DFT results

Calculations on polar orthorhombic (Pca21) HfO2 with V on 12.5% of the cation sites and N on 6.25% of the anion sites (stress-free, one quasi-random Hf28V4O60N4 cell) with r2SCAN+rVV10 yield a mean Bader charge of V of 2.20 e, a mean Bader charge of Hf of 2.72 e, a mean Bader charge of O of -1.34 e and a mean Bader charge of N of -1.22 e.

With binary-encounter-Bethe (BEB) theory on Hartree-Fock orbitals with an ωB97M-V threshold, we obtain for gaseous CoCl(NH2) (name: amidochlorocobalt) (remark: not checked against measurements; Hartree-Fock's electronic state may differ from DFT's) an electron-impact ionization rate coefficient (Maxwellian electrons, kT = 2 eV) of 2.1e-16 m³/s, an electron-impact ionization rate coefficient (Maxwellian electrons, kT = 3 eV) of 1.8e-15 m³/s, an electron-impact ionization rate coefficient (Maxwellian electrons, kT = 5 eV) of 1.2e-14 m³/s and an electron-impact ionization rate coefficient (Maxwellian electrons, kT = 10 eV) of 6e-14 m³/s.

With r2SCAN+rVV10//rev-vdW-DF2, we obtain for the reaction AlHI* → AlI* + H* on Al/Co-terminated CoAl(110) (remark: this method puts whole depositions too far uphill; the slab's lower magnetic state isn't used) a reaction energy (each species adsorbed separately) of -0.14 eV.

Calculations on a surface Hf atom (bonded to 6 O, and to O of the adsorbate; 1.8 Å below the adsorbate-free surface's top heavy atom) beside intact adsorbed EtCOOH on surface-hydroxylated m-HfO$_2$($\bar{1}$11) (2.3 OH_t and 2.3 OH_br per nm²) (0.76 nm⁻² coverage) with r2SCAN on r2SCAN+rVV10 geometries (remark: at best metastable, as a reacted form is lower) yield a Bader charge of Hf (ground state) of 2.69 e and a Bader charge of Hf (with the core hole, counting its charge) of 2.83 e.

With r2SCAN ΔSCF on r2SCAN+rVV10 geometries, we obtain for an F atom (bonded to Cl, and to Al of the surface) of intact adsorbed ClF3 on a-Al$_2$O$_3$ (7.2 OH/nm²) (0.90 nm⁻² coverage) (remark: its lab check passed, but had no case like this; one small patch, and a learned potential made the glass; the surface is metastable, as it has a lower form; at best metastable, as a reacted form is lower) a core-level F 1s binding energy (from the vacuum level of the adsorbate-free surface, calibrated to one measured line) of 689.80 eV.

Calculations on polar orthorhombic (Pca21) Hf0.5Zr0.5O2 with Se on 3.12% of the anion sites (stress-free, one quasi-random Hf16Zr16O62Se2 cell) with DFT-HSE06 (remark: not checked against measurements) yield a Hill bulk modulus of 199 GPa and a Hill shear modulus of 94 GPa.

With r2SCAN+rVV10//rev-vdW-DF2, we obtain for the reaction Al(dmap)(CH3)* → Al(CH3)* + dmap* on Ni(111) (dmap: 1-dimethylamino-2-propoxide) (remark: this method puts whole depositions too far uphill) a reaction energy (each species adsorbed separately) of 0.10 eV.

Calculations on the gas-phase dissociative ionization e⁻ + SnH(NMe2)2 → Sn(NMe2)2 + H⁺ + 2 e⁻ with PBE0-D3(BJ)//ωB97X-D3(BJ) (remark: not checked against measurements) yield a thermochemical threshold energy at 0 K of 14.83 eV.

With PW6B95-D3(BJ) on a saddle from the learned potential OrbMol-v2, we obtain for the gas-phase insertion Al(CH3)2Cl + SiF2 → Al(SiF2CH3)(CH3)Cl (remark: not checked against measurements; DFT didn't confirm this saddle) a transition-state electronic energy relative to the separated reactants (singlet path) of -32.5 kJ/mol.

With rev-vdW-DF2, we obtain for the reaction AlH3* + RhCl3* → AlH3Cl* + RhCl2* on Al/Rh-terminated RhAl(110) (remark: this method missed its lab check; no saddle, as the path falls straight to the products; the top lies below the separated reactants or products) an energy of the proposed path's top above the separately adsorbed reactants of -0.03 eV.

With RPBE//r2SCAN+rVV10, we obtain for the reaction O(surface) + H2S(g) → S(surface) + H2O(g) on rearranged form of bare β-Ga2O3(010), after replacing 0.7 O per nm² by S (1.37 nm² cell) (remark: not checked against measurements) a mean reaction energy (from zero up to this coverage) of -1.25 eV.

Calculations on an In atom (neighbours O at 2.06, 2.06, 2.09 and 2.11 Å; nearest metal Zn at 3.24 Å; 5.4 Å from the defect) at an O vacancy (charge +1; the missing O was bonded to 1 In, 1 Ga and 2 Zn; nearest metals In at 1.9 Å, Zn at 2.3 Å, Zn at 2.4 Å, Ga at 2.7 Å and Zn at 3.6 Å) in amorphous InGaZnO4 of low density (5.24 g/cm³) with DFT-r2SCAN (remark: a learned potential made the glass; this form is never the stable one in HSE06) yield a net s spin on the atom (in its PAW sphere) of 0.005 electrons, a net p spin on the atom (in its PAW sphere) of 0.002 electrons and a net d spin on the atom (in its PAW sphere) of 0.001 electrons.

With DD-RSH-CAM, we obtain for Ba$_{\mathrm{Si}}$ in β-silicon nitride [P6$_3$/m] (remark: this charge state isn't settled) a distance from the Ba atom to its nearest neighbour, N (charge +3) of 2.48 Å, a displacement of the Ba atom from the lattice site (charge +3) of 1.36 Å, a distance from the Ba atom to its nearest neighbour, N (charge -1) of 2.43 Å, a displacement of the Ba atom from the lattice site (charge -1) of 2.27 Å, a distance from the Ba atom to its nearest neighbour, N (charge -2) of 2.41 Å and a displacement of the Ba atom from the lattice site (charge -2) of 2.25 Å.

With RPBE//PBE0-D3(BJ), we obtain for the gas-phase reaction Cu(iPr-amd) → CuH + CH3CH(CH3)NC(CH3)NC(CH3)CH3 (iPr-amd: N,N'-diisopropylacetamidinate) (remark: the same calculation in ωB97M-V missed its lab check on main-group barriers; the saddle lies below the separated products) an activation enthalpy at 298 K (one step) of 42.5 kJ/mol.

Calculations on wurtzite AlN with 25% B on the cation sublattice (fully relaxed, single Al$_{36}$B$_{12}$N$_{48}$ SQS, single domain) with DFT-r2SCAN (remark: not checked against measurements) yield a piezoelectric constant e33 of 1.00 C/m², a piezoelectric constant e31 of -0.62 C/m², a piezoelectric constant e15 of -0.12 C/m² and a piezoelectric constant e31,f of a clamped film of -0.91 C/m².

With PBE0-D3(BJ) on r2SCAN+rVV10 geometries, we obtain for the reaction P-O + NH3 → P-NH2 + H-O of one molecule with one P-O bond in phosphosilicate glass with one P to eight Si (modelled as Si32P4O74) (lowest found in a search over such bonds) (remark: barely checked against measurements; the glass is a bond-switching model; probably about 0.2 eV too low, to judge by coupled cluster on molecules; a higher saddle may lie on the way) a transition-state energy (relative to the free gas and the empty glass) of 1.11 eV.

With DFT-PBEsol, we obtain for wurtzite ZnO with 4.17% Sr on the cation sublattice (fully relaxed, single Zn$_{46}$Sr$_2$O$_{48}$ SQS) (remark: not checked against measurements) a static permittivity perpendicular to c (at fixed strain) of 9.92 and a static permittivity along c (at fixed strain) of 10.86.

Calculations on the gas-phase reaction InH2(NHtBu) → InH2(NH2) + Me2C=CH2 with r2SCAN-D4//PBE0-D3(BJ) (remark: not checked against measurements) yield an activation enthalpy at 298 K (one step) of 259.9 kJ/mol.

Calculations on the polar Pca2₁ phase of HfO$_2$ with 6.25 cat.% La and 3.12 cat.% Mo (zero stress, single Hf$_{29}$La$_2$MoO$_{64}$ SQS, lowest-energy unconstrained switching path found, 32 f.u. reversed) with r2SCAN+rVV10 yield a volume per cation site (at the transition state) of 34.12 Å³ and a calculated band gap (at the transition state) of 2.4 eV.

With ωB97M-V/SMD//B3LYP-D4 with 12 explicit outer waters, we obtain for the [Ta(C$_2$F$_3$O$_2$)(OH)$_4$(H$_2$O)] species in an aqueous medium (octahedral, singlet, ligand bound by 1 carboxyl O; ligand, in any protonation state: trifluoroacetate) a total intrinsic atomic orbital charge on the outer waters of 0.14 e.

Calculations on a Si dangling bond (backed by three Si, a model of the Pb1 centre) near the interface of Si(001)/SiO$_2$ interface, model 4 (Si side of interface 2, d = 0.8 Å) with DFT-r2SCAN (remark: one site in one model; shallow levels aren't counted) yield a stable charge across the gap of Si of 0.00 e.

Calculations on W on In's site in bixbyite In2O3 [Ia-3] (C2-symmetric In site, charge +3, no free-carrier scattering) with PBEsol (partly with r2SCAN force constants) + T-matrix and Boltzmann transport (remark: the same calculation in r2SCAN missed its lab check on dopants that give free carriers; the defect's scattering is probably a little low) yield a lattice thermal conductivity at 300 K (1e17 defects/cm³) of 12.8 W/(m K), a lattice thermal conductivity at 300 K (1e18 defects/cm³) of 12.7 W/(m K), a lattice thermal conductivity at 300 K (1e19 defects/cm³) of 12.4 W/(m K), a lattice thermal conductivity at 300 K (1e20 defects/cm³) of 10.1 W/(m K) and a lattice thermal conductivity at 300 K (1e21 defects/cm³) of 5.71 W/(m K).

Calculations on Cl substituting for Mo at the coincidence interface of tetragonal MoSi2(110) with N-terminated wurtzite AlN(000-1) (one solute per 0.71 nm² of interface, lattice-matched at 4:9 surface cells with a 0.1° twist, mismatch strain of -2.8% and -3.1% taken up by AlN) with RPBE (remark: not checked against measurements; an idealized interface, with no sites tried inside the AlN) yield a segregation energy from a substitutional site in bulk MoSi2 (negative if bound) (most stable site) of -4.03 eV.

Calculations on Pd adatom on free-standing monolayer InSe with DFT-HSE06 (remark: the defect holds the carrier little better than the perfect sheet does; such values missed their lab check) yield a transition level above valence band (+1/0) of -0.05 eV, a transition level below conduction band (+1/0) of 2.32 eV and a transition level relative to the vacuum level (+1/0) of -6.48 eV.

Calculations on La,Cl-codoped polar orthorhombic ZrO$_2$ (Pca2₁) with La on 3.12% of cation sites and Cl on 1.56% of anion sites (zero stress, single Zr$_{31}$LaO$_{63}$Cl SQS, single domain, axis 1 ∥ long axis, axis 3 ∥ P (fluorite reference)) with DFT (LDA) (remark: not checked against measurements) yield a piezoelectric constant d33 of -3.6 pm/V, a piezoelectric constant d31 of -1.2 pm/V, a piezoelectric constant d32 of -2.9 pm/V, a piezoelectric constant d15 of -2.3 pm/V, a piezoelectric constant d24 of 8.5 pm/V and a piezoelectric constant d33,f of a clamped film (along c) of -5.02 pm/V.

With ωB97M-V/SMD//B3LYP-D4, we obtain for the first intermediate in the aqueous cleavage of the Si-O bond of SiF2-O in the ring SiF2O(SiH2O)4 (a cluster model of SiO2) by H3PO4 (3 further explicit waters, etchant at 1 mol/L, associative path; at this point: adduct) a Si-O Wiberg bond order (bond to the leaving group) of 0.69, an intrinsic atomic orbital charge on the central Si of 1.98 e and an intrinsic atomic orbital charge on the leaving O of -1.02 e.

With r2SCAN ΔSCF on r2SCAN+rVV10 geometries, we obtain for a Si atom (in C2H6NSi; bonded to N, and to 3 Ir of the surface) of reacted SiH3(NMe2) (split into C2H6NSi (on Ir) and 3 × H (on Ir)) on bare (111)-oriented iridium surface (0.98 nm⁻² coverage) (remark: not checked against measurements; other products may be lower) a core-level Si 2p3/2 binding-energy shift (relative to Si bonded to 3 H and N in gaseous SiH3(NMe2), after adding the adsorbate-free surface's work function) of -1.11 eV, an initial-state part of the Si 2p3/2 shift (relative to Si bonded to 3 H and N in gaseous SiH3(NMe2), after adding the adsorbate-free surface's work function) of 2.21 eV and a final-state (screening) part of the Si 2p3/2 shift (relative to Si bonded to 3 H and N in gaseous SiH3(NMe2), after adding the adsorbate-free surface's work function) of -3.32 eV.

Calculations on the aqueous cleavage of the Si-O bond of Si(CH3)(OH)2-OSiH3 (a cluster model of a low-k organosilicate) by water (helped by H2PO4⁻) (3 extra explicit H2O, [etchant] = 1 M, associative pathway) with ωB97M-V/C-PCM//B3LYP-D4 (remark: this method missed its lab check) yield a Gibbs energy of the reactant complex relative to the separated reactants (25 °C) of 9.5 kJ/mol, a Gibbs energy of the intermediate relative to the separated reactants (adduct, 25 °C) of 76.9 kJ/mol and a Gibbs energy of the product complex relative to the separated reactants (25 °C) of 21.1 kJ/mol.

Calculations on interstitial C near the interface of SiO2 on 4H-SiC(11-20) (0.9 Å into the 4H-SiC from interface 1, bonded to 1 C + 2 Si at charge +2, bonded to 1 C + 3 Si at charge -2) with DFT-r2SCAN (remark: one site in one model; one charge is only metastable; a lower state of another sort isn't counted; the defect moves or rebonds away from this site; the same calculation in HSE06 missed its lab check) yield a transition level above valence band of 4H-SiC (0/-1) of 3.04 eV.

Calculations on the dissociation of adsorbed SiF$_3$ into adsorbed SiF$_2$ and F on the Co/Si-terminated CoSi(100) surface with RPBE//rev-vdW-DF2 yield an activation barrier from the adsorbed reactant of 0.80 eV.

Calculations on the process HF + SiH(OH)$_2$(GeH$_3$) → SiHF(OH)$_2$ + GeH$_4$ in the aqueous phase (solutes in molecular (undissociated) form, 1 M in pure water, implicit solvation only) with ωB97M-V/SMD//B3LYP-D4 (remark: checked against only a few measurements; the continuum hydrates HF too weakly) yield a Gibbs energy of reaction at 25 °C of -149.4 kJ/mol and an electronic energy of reaction of -141.1 kJ/mol.

With optB86b-vdW on r2SCAN geometries, we obtain for Cu migration by the vacancy mechanism in VN [P-6m2] (on N's site, paired with a vacancy of N) (remark: not checked against measurements; an upper bound; activation energies built on it missed their lab check) a migration barrier (within the (001) plane) of 2.63 eV, a upper bound on the migration barrier (in all three dimensions) of 4.18 eV and a top of the highest hop in which the guest moves (above the lowest guest-vacancy pair) of 0.12 eV.